First-principles data

r²SCAN+rVV10//rev-vdW-DF2 gives BCl2 adsorbed on Mo(321) precovered with 23.4 B per nm² (1.11 nm² cell) (remark: the same calculation in rev-vdW-DF2 missed its lab check on clean surfaces; the layer has a lower arrangement that the search missed) a formation energy E_f with respect to gaseous HCl, BH3 and H2 of -2.92 eV.
rev-vdW-DF2 gives CH2OH/RuAl(100) (Al-terminated) (remark: this method missed its lab check) a formation energy E_f with respect to gaseous CH4, H2O and H2 of 0.53 eV.
r²SCAN+rVV10//rev-vdW-DF2 predicts that SiOCH3/NbSi2(10-12) (Si-terminated) (remark: the same calculation in rev-vdW-DF2 missed its lab check) has a formation energy referenced to gas-phase CH4, H2O, SiH4 and H2 of -0.41 eV.
r²SCAN+rVV10//rev-vdW-DF2 predicts that AlCpI adsorbed on Al-terminated θ-CuAl2(001) (remark: the same calculation in rev-vdW-DF2 missed its lab check) has a formation energy ΔEf with respect to solid aluminum and gaseous CH4, HI and H2 of 4.34 eV.
optB88-vdW//rev-vdW-DF2 gives the adsorbate cyclo[CH(SiH2)CHCHCHCH] on a CoSi(100) slab with Co and Si both in the terminating layer (remark: the same calculation in rev-vdW-DF2 missed its lab check) a formation energy E_f with respect to gaseous SiH4, CH4 and H2 of 3.65 eV.
optB88-vdW//rev-vdW-DF2 predicts that CH3N/Al3Ti(110) (Al-terminated) (remark: the same calculation in rev-vdW-DF2 missed its lab check) has a formation energy E_f with respect to gaseous CH4, NH3 and H2 of -0.28 eV.
r2SCAN gives a Ga vacancy near the interface of Al2O3 on GaN(0001) (1.6 Å into the GaN from interface 2, the N face, (000-1), of GaN against Al2O3, at a site bonded to 4 N, Fermi level at the VBM of GaN, against α-Ga) (remark: one site in one model; the defect moves or rebonds away from this site; not converged with the cell's size; not checked against measurements) a formation energy, charge state +4 of 5.41 eV.
r²SCAN+rVV10//rev-vdW-DF2 predicts that CH3C(CH2)CH2 adsorbed on Si-terminated t-WSi2(112) (remark: the same calculation in rev-vdW-DF2 missed its lab check) has a ΔEf [CH4(g)/H2(g) reference] of 2.57 eV.
r2SCAN gives H interstitial close to the Si(001)/Si3N4 interface (1.5 Å into the amorphous Si3N4 from interface 1, bonded to 1 N at charge +1, bonded to 1 Si at charge -1, Fermi level at the VBM of Si, against H2 molecules) (remark: one site in one model; not checked against measurements) a formation energy, charge state +1 of -0.06 eV and a formation energy, charge state -1 of 1.10 eV.
HSE06 gives V_O–H complex with a single H in low-density a-InGaZnO4 (density 4.75 g/cm³) (site mean, EF set to the CBM, μ values = ½E(O2) and ½E(H2)) (remark: a learned potential made the glass; not checked against measurements) a formation energy of the defect in the +1 charge state of 3.31 eV.
HSE06 (relaxed in HSE06) gives F interstitial in an amorphous In-Zn mixed oxide (In:Zn = 2:1 by moles of metal) (fluoride site at q = -1, bond lengths F–Zn 2.04 Å, F–In 2.21 and 2.54 Å, Fermi level at the CBM, relative to ½F2) (remark: a learned potential made the glass; not checked against measurements; one site in one model) a formation energy of the defect in the -1 charge state of -2.40 eV.
r²SCAN+rVV10//rev-vdW-DF2 gives Cp adsorbed on Si-terminated hexagonal MoSi2(10-11) (remark: the same calculation in rev-vdW-DF2 missed its lab check) a ΔEf [CH4(g)/H2(g) reference] of 6.03 eV.
optB88-vdW//rev-vdW-DF2 predicts that PH on the silicon-terminated IrSi(011) surface, Miller index referred to axes b < a < c (remark: the same calculation in rev-vdW-DF2 missed its lab check) has a ΔEf [PH3(g)/H2(g) reference] of -1.15 eV.
HSE06 predicts that interstitial O2 in amorphous Ga-Zn-O (Ga:Zn = 1:5) (at a site beside a void where it rests at charge 0 as a triplet O2 molecule, with O bonded to Zn at 2.29 Å, and O bonded to Zn at 2.44 Å, Fermi level at the conduction band minimum, against O2 gas) (remark: a learned potential made the glass; not checked against measurements, and a related check on crystals missed; without dispersion; one site in one model) has a formation energy of the defect in the 0 charge state of 1.34 eV and a formation energy of the defect in the -1 charge state of 0.48 eV.
optB88-vdW//rev-vdW-DF2 predicts that the cyclo-C(CHCH)CHCHCHCH adsorption structure on Ir(111) (remark: the same calculation in rev-vdW-DF2 missed its lab check) has a ΔEf [CH4(g)/H2(g) reference] of 5.79 eV.
HSE06 predicts that an O vacancy holding one H in amorphous Ga-Zn oxide (Ga:Zn = 1:1) (mean over 5 sites with 1 Ga + 3 Zn around the site, Fermi level at the conduction band minimum, against ½O2 and ½H2) (remark: a learned potential made the glass; not checked against measurements) has a formation energy of the defect in the +1 charge state of 3.85 eV.